Computed values

initially clean asymmetric-dimer Si(100)-p(2×2) with HBr added to a coverage of 0.8 × 10¹⁴ cm⁻², recoil ejection of SiBr from the surface, SiBr group with 3 Si–Si bonds to the solid and its Si at 2.09 Å below the outermost atom, launched as a whole with 17.86 eV along the outward normal, 1.18 nm² surface cell, T = 0 K, single trajectory; r2SCAN molecular dynamics; net restoring force F acting on the recoiling SiBr at 9.28 fs: 3.34 eV/Å; net restoring force F acting on the recoiling SiBr at 18.97 fs: 4.47 eV/Å; net restoring force F acting on the recoiling SiBr at 28.92 fs: 3.26 eV/Å; net restoring force F acting on the recoiling SiBr at 39.22 fs: 2.15 eV/Å; net restoring force F acting on the recoiling SiBr at 51.72 fs: 1.87 eV/Å; net restoring force F acting on the recoiling SiBr at 62.96 fs: 1.88 eV/Å